DFT results

## amorphous InGaZnO₄ generated with a cooling rate of 270 K/ps, O atom (neighbours Ga at 1.84 Å (which has 5 O), Zn at 1.92 Å (4 O), In at 2.10 Å (5 O)), quenched structure 3, no defects, broadening of 1 eV, energy axis shifted so the ZnO peak matches experiment
r²SCAN with a full core hole results
remark: not checked against measurements; a learned potential made the glass
oxygen K-edge photoabsorption cross section at peak 1 of 3: 1.14 Mb
absolute height of the 2nd of 3 peaks in the oxygen K-edge absorption spectrum: 0.60 Mb
oxygen K-edge X-ray absorption cross section at peak 3 of 3: 0.45 Mb